Calculated properties

Formula; Symmetry; Case; Theory; Remark; Result; experiment
In4AsPSb2; I-4, #82; +1.5% [001]/[110] shear strain; HSE06; -; "mean NN distance 2.647 Å; shortest center-to-vertex distance in the P coordination polyhedron 2.575 Å; distance from P to its farthest first-shell neighbor 2.588 Å"; -
LuPdAl; Pnma; +3% uniaxial strain along [001], other dimensions held; HSE06; -; "N(E) within ~0.4 eV of EF 0.355 states/eV per atom; elastic strain energy 7.167 meV per atom; tension-positive uniaxial stress 3.847 GPa"; -
LiLuNiSi; F-43m; on the lattice of LiScNiSi; PBEsol; -; "VRH shear modulus G 86.38 GPa; VRH Young's modulus 218.4 GPa; elastic modulus C11 256.1 GPa; elastic modulus C12 103.2 GPa; elastic modulus C44 93.72 GPa"; -
Ga2Al4AsBi5; P3m1, #156; biaxially strained by -2% in the (11-20) plane; r²SCAN; -; V/N 29.7 Å³/atom; -
Ba6Bi3N2; I4/mmm, #139; -1% axial strain in the [110] direction; HSE06; doubtful: it relaxed to a cell whose proportions differ from the given one's by over 8%; V/N 37.4 Å³/atom; -
VMn2GaO6; R3, #146; biaxially strained by -1.6% in the (0001) plane; PBEsol; -; total magnetic moment per atom 1.00 μ_B/atom; -
In4Ga2P5As; P3m1, #156; +1.5% axial strain in the [1-100] direction; r²SCAN; -; "elastic strain energy 1.638 meV per atom; tension-positive uniaxial stress 1.465 GPa"; -
SnPtSSe3; Cm, #8; -; LAK; -; "strong-absorption onset (α = 10 μm⁻¹) 1.743 eV; optical reflectivity at a wavelength of 589 nm 37.41 %; real refractive index (589 nm) 3.753; extinction coefficient κ (λ = 589 nm) 1.181; real refractive index (193 nm) 2.284; extinction coefficient κ (λ = 193 nm) 1.898"; -
Co3AgAl4; Im-3m, #229; -; r²SCAN; doubtful; incompressibility 151 GPa; -
Zn2LaSi2; P4/mmm, #123; -; vdW-DF2; -; E_form -0.30 eV per atom; -
Zr2Pt2GaAl; P-6m2, #187; -; r²SCAN; -; "cell parameter a 4.476 Å; cell length c 5.947 Å; ρ_calc 10.77 g/cm3; mean NN distance 2.706 Å; shortest center-to-vertex distance in the Zr coordination polyhedron 2.949 Å; distance from Zr to its farthest first-shell neighbor 2.998 Å"; -
TiMnTe4; C2/m, #12; biaxially strained by -0.8% in the (100) plane; PBEsol+DMFT; -; calculated bandgap energy 0.00 eV; -
Be3ZnTe3S; Ima2, #46; -; PBEsol; -; "hole effective mass (harmonic mean over directions) 0.299 m_e; relative energy E_rel (reference: R3m ordering) 3.716 meV per atom"; -
Zr2CdAl; P4/mmm, #123; same cell size and shape as Zr2ZnAl; SevenNet-l3i5 (machine-learned potential); doubtful: it relaxed to a cell whose proportions differ from the given one's by over 8%; "elastic modulus C44 77.23 GPa; Poisson's ratio (Voigt–Reuss–Hill average) 0.414"; -
TaNbMn2Ni4; P4/mmm; -; PBEsol; -; total magnetic moment per atom 0.57 μ_B/atom; -
W4C3; R-3m, #166; -; PBEsol; without LO-TO splitting; highest Γ-point phonon frequency 688 1/cm; -
BaMn2As2O; P4/mmm; spins up-up-down; LDA; -; "N(E) within ~0.4 eV of EF 0.651 states/eV per atom; spin polarization near the Fermi level -10.00 %; largest on-site spin moment 2.884 μB; E − E(FM start) 8.872 meV per Mn atom"; -
V2Ta3W2C7; R3m; -; SevenNet-l3i5 (machine-learned potential); -; E_form -0.35 eV per atom; -
InGaAlTe3; Cm, #8; biaxially strained by +1.6% in the (001) plane; HSE06+D3; -; "calculated min. direct gap 1.862 eV; elastic strain energy 2.221 meV per atom; mean in-plane stress σ∥ (positive = tensile) 0.713 GPa"; -
Ag2SnSbS4; P2/m, #10; -; PET-OMat-S (machine-learned potential); -; incompressibility 65 GPa; -
Sc5Co4Ga; P4/mmm; -; vdW-DF2; -; E_form -0.49 eV per atom; -
Pb3STe2; Immm, #71; biaxially strained by +1.5% in the (010) plane; LDA; -; calculated min. direct gap 0.420 eV; -
CoPd2; Cmcm, #63; 90° spiral magnetic order; PBEsol; -; "N(E) within ~0.4 eV of EF 1.589 states/eV per atom; largest on-site spin moment 1.954 μB; total energy relative to the calculation initialised with parallel magnetic moments 190.0 meV per Co atom"; -
LiNbO3-type LiTaO3; -; -; PBEsol; doubtful; cell length c 13.78 Å; a = 5.154, c = 13.781 Å (single crystal, 298 K, congruent composition)
Ga6AsP5; C222, #21; -1.6% axial strain in the [010] direction; r²SCAN; -; "elastic strain energy 1.728 meV per atom; tension-positive uniaxial stress -1.622 GPa"; -
MgZrCuRh; P-42m; -; PBEsol; -; calculated bandgap energy 0.00 eV; -
TaNi2Pd; Pmmn; -; PET-OMat-S (machine-learned potential); -; E_form -0.35 eV per atom; -
Mn3NbHg8; P3m1; at 10 GPa; PBEsol; -; "N(E) within ~0.4 eV of EF 0.556 states/eV per atom; spin polarization near the Fermi level -24.17 %; largest on-site spin moment 3.870 μB"; -
NpS; Fm-3m, #225; biaxially strained by +2.4% in the (001) plane; SevenNet-0 (machine-learned potential); -; V/N 21.9 Å³/atom; -
CoIrSi; P6_3/mmc, #194; same cell size and shape as CoNiSi; PBEsol; -; "N(E) within ~0.2 eV of EF 0.531 states/eV per atom; largest on-site spin moment 0.000 μB"; -
WAlO4; C2/m, #12; -; PBEsol; doubtful; electron effective mass m* 3.38 m_e; -
W3TaS2Se4Te2; P3m1, #156; P3m1-ordered, unlike-pair fraction 4%; MACE-MPA-0 (machine-learned potential); doubtful: it includes the strain energy of another functional's geometry; E_form -0.53 eV per atom; -